When a CsCl-type NiMn(110) slab (film 10.1 angstroms in thickness) is calculated with PET-OMat-S (machine-learned potential), the surface energy σ is 1.8 J/m^2.
We ran r2SCAN+rVV10 on a rock-salt cadmium oxide(110) slab (film 8.3 angstroms in thickness) (remark: doubtful: it includes the strain energy of another functional's geometry) and found that its surface energy σ is 1.7 J/m^2. In experiments on CdO (Fm-3m), the mean surface energy is 0.5 J/m² (rough surface enthalpy from heat of dissolution of powder, heat of solution calorimetry).
We ran DFT-LDA on the (11-20) surface of TaWN2 (P3m1) (6.1 Å film) (remark: doubtful: it includes the strain energy of another functional's geometry) and found that its surface energy σ is 1.8 J/m^2.
When a B3SbAs2(010) slab (Imm2, No. 44) (film 5.2 angstroms in thickness) is calculated with r2SCAN meta-GGA, the surface energy σ is 1.6 J/m^2.
When a sodium carbide(110) slab (I41/acd, No. 142) (film 12.0 angstroms in thickness) is calculated with PBE+D4 (remark: doubtful: it includes the strain energy of another functional's geometry), the surface energy σ is 0.5 J/m^2.
We ran DFT (PBE) on a NaCl-type lanthanum monoselenide(110) slab (film 12.7 angstroms in thickness) (remark: doubtful: it includes the strain energy of another functional's geometry) and found that its surface energy σ is 0.8 J/m^2.
When a (101)-oriented surface of khatyrkite (Al2Cu) (film 7.6 angstroms in thickness) is calculated with EAM (force field), the surface energy σ is 1.2 J/m^2.
We ran PBE+D3(BJ) on the (110) surface of SnSeS (Imma) (8.1 Å film) (remark: doubtful: it includes the strain energy of another functional's geometry) and found that its surface energy σ is 0.5 J/m^2.
We ran DFT (PBE) on a wurtzite beryllium selenide(11-20) slab (P63mc, No. 186) (film 7.3 angstroms in thickness) and found that its surface energy σ is 0.4 J/m^2.
We ran PET-OMat-S (machine-learned potential) on the (11-20) surface of NaRuO2 (R-3m) (4.7 Å film) and found that its surface energy σ is 1.1 J/m^2.
When a corundum-type indium oxide(0001) slab (film 9.8 angstroms in thickness) is calculated with DFT (PBE), the surface energy σ is 1.0 J/m^2.
When the (010) surface of Hf2CN (Pmmn) (9.2 Å film) is calculated with SevenNet-0 (machine-learned potential), the surface energy σ is 1.4 J/m^2.
We ran DFT (PBE) on the (10-10) surface of Li2MgAg4Zn (R-3m) (5.3 Å film) and found that its surface energy σ is 0.8 J/m^2.
When the (100) surface of GeSi3O8 (Cmmm) (9.1 Å film) is calculated with SevenNet-0+D3(BJ) (machine-learned potential), the surface energy σ is 1.6 J/m^2.
When a phenacite-type germanium nitride(0001) slab (film 4.6 angstroms in thickness) is calculated with PBE+D3 (remark: doubtful: it includes the strain energy of another functional's geometry), the surface energy σ is 2.2 J/m^2.
When the (111) surface of NbCd3 (Pm-3m) (7.3 Å film) is calculated with r2SCAN meta-GGA, the surface energy σ is 1.5 J/m^2.
We ran SevenNet-l3i5 (machine-learned potential) on a wurtzite gallium antimonide(11-20) slab (film 4.3 angstroms in thickness) and found that its surface energy σ is 0.4 J/m^2.
We ran DFT (PBEsol) on a Ru3Co2NiAl6(10-10) slab (P-3m1, No. 164) (film 7.1 angstroms in thickness) and found that its surface energy σ is 2.9 J/m^2.
When a Hg2Zn2Se2TeS(11-20) slab (R3m, No. 160) (film 10.7 angstroms in thickness) is calculated with r2SCAN+SOC (remark: doubtful: it includes the strain energy of another functional's geometry), the surface energy σ is 0.1 J/m^2.
When a TiNbSi4(010) slab (Amm2, No. 38) (film 7.0 angstroms in thickness) is calculated with MACE-MPA-0 (machine-learned potential), the surface energy σ is 2.1 J/m^2.
When a zinc-blende copper(I) chloride(110) slab (film 13.1 angstroms in thickness) is calculated with DFT (PBE) (remark: doubtful: it includes the strain energy of another functional's geometry), the surface energy σ is -0.1 J/m^2.
We ran PET-OMAD-S (machine-learned potential) on a Pb3Sn2SeTe4(100) slab (I4mm, No. 107) (film 6.7 angstroms in thickness) and found that its surface energy σ is 0.5 J/m^2.
When an ordered Sn0.5Ge0.5Te(110) slab (P4/mmm, No. 123) (film 15.3 angstroms in thickness) is calculated with DFT (PBEsol), the surface energy σ is 0.2 J/m^2.
We ran MACE-MPA-0 (machine-learned potential) on an Y2BiO2(101) slab (I4/mmm, No. 139) (film 7.4 angstroms in thickness) and found that its surface energy σ is 0.6 J/m^2.